DFT results

| Crystal | Symmetry | System | Theory | Remark | Result |
|---|---|---|---|---|---|
| Si(100)-(2×1):Cl with Cl–Si–Si–Cl dimers | - | C atom (in C4H10Ga; bonded to 3 H and C; one of 2 alike) of reacted GaEt3 (split into C4H10ClGa (with Cl from the slab, with no bond to the surface) and C2H5 (on Si)), surface coverage 0.85 nm⁻² | r2SCAN+rVV10 | other products may be lower | carbon–hydrogen bond length 1.09 Å; length of the C–C bond 1.53 Å; height along the surface normal, measured from the adsorbate-free slab's topmost heavy atom 3.3 Å |
| Co(Me-amd) adsorbed on Co/Si-terminated CoSi(100) | - | Me-amd: N,N'-dimethylacetamidinate | RPBE//rev-vdW-DF2 | the same calculation in rev-vdW-DF2 missed its lab check | formation energy taking Co(s), CH4(g), NH3(g) and H2(g) as the reference states 5.14 eV |
| reactant-side complex (gas-phase oxidative addition, Co(CO)3 + N2H4 → Co(NH2)2(CO)3) | - | total electron spin 1/2 | ωB97X-D3(BJ) | - | S_rel (298 K, 1 bar, separated reactants as zero) -141.9 J/(mol K); q_Hirshfeld (first reactant fragment) -0.23 e; N_α − N_β on the first reactant fragment 0.98 |
| β-Si3N4 | - | Os_Si center, total magnetization (μB): 2 for q = +2, 1 for q = +1 | DFT (r2SCAN) | the spin is unsure; one charge would lose its carrier to a band; such barriers missed their lab check, and real ones can be far lower | E_b,p (classical, CC diagram, q = +1 before capture) 0.23 eV |
| reaction TaBr5* + AlI2* → TaBr4* + AlBrI2* on the Al-terminated Al3Ta(110) surface | - | - | rev-vdW-DF2 | this method missed its lab check; close to its periodic image, so may depend on the cell's size | activation energy E_a (reference: reactants adsorbed separately) 0.00 eV |
| amorphous In-Ga-O with In:Ga = 1:5 | - | In atom (neighbours O at 2.04, 2.08, 2.10, 2.18 and 2.19 Å; nearest metal Ga at 2.99 Å; 4.67 Å from the defect) at an O vacancy holding one H (charge 0; as H on metal; the missing O was bonded to 1 In and 2 Ga; nearest metals Ga at 1.8 Å, Ga at 2.0 Å, In at 2.1 Å, Ga at 3.6 Å and Ga at 3.6 Å) | LAK on r2SCAN geometries | a learned potential made the glass; it may ionize in a larger cell; this form is never the stable one in HSE06 | N_s↑ − N_s↓ in the atom's PAW sphere 0.006 electrons; p-projected spin density integrated over the atomic PAW sphere -0.001 electrons; local d spin magnetization in the PAW sphere 0.000 electrons |
| 4H-SiC | P63mc | Nb on Si's site, 4H polytype, quasi-cubic (k) Si site, charge +1 | DFT (r2SCAN) | - | Nb–C distance to the 3 nearest C neighbors 2.02 Å; radial force constant k_r between Nb and each of its 3 nearest C neighbours 15.1 eV/Å²; Nb–C distance (4th nearest C atom) 2.04 Å; spring constant along the line from niobium to the 4th closest carbon atom 13.8 eV/Å² |
| HfCl4 adsorbed on bare Ge(111), with adatoms and rest atoms (2×2) | - | coverage 0.60 per nm², intact | r2SCAN+rVV10 | this method missed its lab check | electronic adsorption energy ΔE_ads, exothermic negative -1.00 eV |
| the gas-phase reaction [Ge(NH2)2]2 → 2 Ge(NH2)2 | - | - | a collision-limit estimate on ωB97M-V//PBE0-D3(BJ) | not checked against measurements; at the collision or kT/h limit | upper-limit estimate of log10(k_∞ / s⁻¹) at T = 400 °C 13.1 |
| gas-phase reaction BiH2(OtBu) → BiH2(OH) + Me2C=CH2 | - | - | PBE0-D3(BJ) | not checked against measurements | enthalpy of activation, ΔH‡, at T = 298 K for one step 224.4 kJ mol⁻¹; molar entropy of activation for one step at 298 K and 1 bar 8 J/(mol K) |
| HCOOH* → HCOO* + H* on Rh(111) | - | - | RPBE//rev-vdW-DF2 | - | activation barrier relative to the adsorbed reactant 0.46 eV; apparent activation energy relative to the gas-phase reactant 0.38 eV |
| second intermediate in the aqueous cleavage of the Si-N bond of SiF3-N(SiH3)2 (a cluster model of silicon nitride) by acid hydrolysis with H3O⁺ | - | 3 further explicit waters, etchant at 1 mol/L, associative path; at this point: adduct | B3LYP-D4/C-PCM | - | internuclear distance of the scissile Si–N bond to the leaving group 1.731 Å; internuclear separation R(Si–O) of the new bond 1.692 Å; angle θ between the newly formed bond and the bond to the leaving group (LG) 123 degrees |
| the aqueous cleavage of the Si-H bond of SiH(SiH3)2-H (a cluster model of silicon) by F⁻ | - | 1 further explicit water, etchant at 1 mol/L, associative path | PBE0-D3(BJ)/SMD//B3LYP-D4 | this method missed its lab check; with so few waters the separated reactants lie too high, so the etchant seems too reactive | relative Gibbs energy of the pre-reactive complex (25 °C, separated reactants as zero) 24.7 kJ mol⁻¹; ΔG of TS1 for Si-F bond formation at 25 °C with respect to the separate reactants 30.3 kJ mol⁻¹; relative Gibbs energy of the intermediate adduct (25 °C, separated reactants taken as zero) 15.7 kJ mol⁻¹; free energy of the Si–H cleavage/H-transfer transition state TS2 at 25 °C relative to the reactants at infinite separation 78.4 kJ mol⁻¹; ΔG of the product complex vs. separated reactants (25 °C) -20.9 kJ mol⁻¹ |
| wurtzite AlN with Er on 16.7% of the cation sites | - | stress-free, one quasi-random Al40Er8N48 cell | r2SCAN+rVV10 | - | volume per cation site 22.71 Å³; axial ratio c/a 1.575; average internal cell parameter u, in units of c 0.3865 |
| BPSG (Si28B6P4O75 model, Si:B:P = 14:3:2) | - | reaction Si-O + H2 → Si-H + H-O of one molecule with one Si-O bond, representative scissile bond of 1.61 Å, attacked Si center 4-fold coordinated by O, departing O 2-fold by Si with a bond angle of 137° | r2SCAN on r2SCAN+rVV10 geometries | not checked against measurements; the glass is a bond-switching model | energy of the pre-reaction complex relative to the gas-phase molecule and the bare glass 0.11 eV |
| gas-phase ion-pair formation e⁻ + MoO2(acac)2 → MoO2(acac)⁺ + acac⁻ + e⁻ | - | acac: acetylacetonato | PBE0-D3(BJ)//ωB97X-D3(BJ) | not checked against measurements | thermochemical onset at 0 K 7.48 eV |